Within PET-MAD-S 1.6 (machine-learned potential), titanium molybdenum nitride (TiMoN) (I4̄m2, tetragonal) (remark: without LO-TO splitting) is found to have a top optical phonon of 708 cm-1.

Within PET-OMat-S (machine-learned potential), Al5PAs4 (Imm2) (remark: without LO-TO splitting) is found to have a top optical phonon of 413 cm-1.

Pb1 S1 Sn1 Te1 (R3m, rhombohedral) was studied in DFT-LDA (remark: without LO-TO splitting), where its top optical phonon equals 167 cm-1.

Within SevenNet-0 (machine-learned potential), indium gallium aluminum phosphide (In₃GaAlP₅) (Imm2, orthorhombic) (remark: without LO-TO splitting) is found to have a top optical phonon of 387 cm-1.

Sb4S3Te3 (C2/m) was studied in PET-OMAD-S (machine-learned potential) (remark: without LO-TO splitting), where its top optical phonon equals 238 cm-1.

Within DFT (PBEsol), sodium lithium chloride (NaLiCl₂) (P4/mmm, tetragonal) (remark: without LO-TO splitting) is found to have a top optical phonon of 248 cm-1.

Within DFT (PBE), Au2 Br3 Cl3 Cs2 (Fmm2, orthorhombic) (remark: without LO-TO splitting) is found to have a top optical phonon of 316 cm-1.

Within SevenNet-l3i5 (machine-learned potential), Ag₂PdSn intermetallic (P2₁/m, monoclinic) (remark: without LO-TO splitting) is found to have a top optical phonon of 151 cm-1.

Within SevenNet-0 (machine-learned potential), Pb4 S2 Se3 Sn1 (R3̄m, rhombohedral) (remark: without LO-TO splitting) is found to have a top optical phonon of 197 cm-1.

Ni₃Zn₂Al intermetallic (P4/mmm, tetragonal) was studied in MACE-MPA-0 (machine-learned potential) (remark: without LO-TO splitting), where its top optical phonon equals 300 cm-1.

Within MACE-MPA-0 (machine-learned potential), Pt₃Au₂Cu intermetallic (C2/m, monoclinic) (remark: without LO-TO splitting) is found to have a top optical phonon of 186 cm-1.

potassium lanthanum titanium oxide (KLaTi₂O₆) (I4̄2m, tetragonal) was studied in DFT (PBEsol) (remark: without LO-TO splitting), where its top optical phonon equals 806 cm-1.

Within DFT (PBE), SrAg₂Hg intermetallic (Cmcm, orthorhombic) (remark: without LO-TO splitting) is found to have a top optical phonon of 130 cm-1.

Zr₂OsCu intermetallic (P4/mmm, tetragonal) was studied in MACE-MPA-0 (machine-learned potential) (remark: without LO-TO splitting), where its top optical phonon equals 209 cm-1.

Within DFT (PBE), S2 Se1 Te1 Zn4 (Cm, monoclinic) (remark: without LO-TO splitting) is found to have a top optical phonon of 295 cm-1.

titanium tin selenide (TiSnSe₄) (C2/m, monoclinic) was studied in rev-vdW-DF2 (remark: without LO-TO splitting), where its top optical phonon equals 260 cm-1.